compound	symmetry	system	method	lattice parameter a [Å]	c lattice constant [Å]	doped-site bond distance d_avg, averaged over the 4 nearest neighbours [Å]	change in average atomic volume [%]
SnSi7	I-42m, no. 121	gallium on the tin site, site fraction 1/4	DFT (r2SCAN)	5.539	11.13	2.416	-1.358